First-principles data

formula & symmetry & case & functional & remark & result & observed \\
\hline
tetragonal Pr$_2$PdO$_4$ & I4/mmm & - & HSE06 hybrid DFT & 4f levels left out & computed energy band gap 0.57 eV & - \\
tetragonal Ta$_5$Se$_2$ & P4/mnc & - & r²SCAN+rVV10 & - & sliding barrier ΔE$_{slide}$ 0.68 meV/Å^2; energy barrier for interlayer sliding at the more resistant gap if two exist 0.68 meV/Å^2 & - \\
tetragonal CrSnAsO$_6$ & P4$_2$nm & - & HSE06 hybrid DFT & - & computed min. direct gap 3.87 eV; crystallographic density D$_x$ 6.15 g/cm³; decomposition energy (negative if stable) 33 meV atom⁻¹ & - \\
rhombohedral EuCu$_6$HfSb$_6$F$_{42}$ & R$\bar{3}$ & - & r2SCAN meta-GGA & the magnetic order is undecided & magnetic moment per atom 0.12 μB per atom & - \\
orthorhombic LuCu (111) & Cmcm & - & r2SCAN meta-GGA & - & γ$_{surf}$ 1.27 J m⁻² & - \\
La4MgNi & F-43m & - & r2SCAN meta-GGA & - & ΔE$_f$ -0.16 eV atom⁻¹ & - \\
orthorhombic Sc$_2$Ge$_3$Te & Cmcm & - & r²SCAN+rVV10 & - & magnetic moment per atom 0.00 μB per atom & - \\
rhombohedral ScWN$_3$ & R3c & - & HSE06 with spin-orbit coupling & - & offset of the lowest direct bandgap above the fundamental bandgap (HSE06 hybrid functional with spin–orbit interaction) 0.03 eV; E$_g$(HSE06) − E$_g$(HSE06+SOC) 0.11 eV & - \\
CaO & - & - & r²SCAN+rVV10 & - & conduction-band density of states effective mass 1.32 m₀; hole density-of-states effective mass 3.40 m₀; minimum CB to CB+1 separation ΔE$_{min}$ around the CBM 4.54 eV; minimum directional electron effective mass 0.57 m₀; maximum directional electron effective mass 0.57 m₀; energy separation between the CBM and the opposite-spin conduction band edge 0.00 eV & CaO (phase not stated): electron mass = 0.68 m_e (700 to 800 K, polaron, Hall mobility) \\
PdPt3Pb4 & P-3m1 & - & r2SCAN meta-GGA & - & ΔE$_f$ -0.31 eV atom⁻¹ & - \\
Ca3Pb3Bi6Te16 & R-3m & (0001) surface & r2SCAN meta-GGA & - & γ$_{surf}$ 0.07 J m⁻² & - \\
LiMg2AlV4O8 & C222 & - & r²SCAN+U, without spin-orbit coupling, at 300 K & - & conduction-band density of states effective mass 0.29 m₀; hole density-of-states effective mass 3.40 m₀ & - \\